Computed values

formula	space group	system	method	remark	result
Sr2H3I	P-3m1, trigonal	neutral hydrogen vacancy (12-fold site), 24-atom supercell, referenced to the pure elements	LDA	doubtful: it includes the strain energy of another functional's geometry	formation energy E_f 1.11 eV
magnesium zinc oxide (Mg2ZnO3)	Immm, orthorhombic	(001) slab, 18.1 Å thick	PBE	-	E_vac − E_VBM 4.39 eV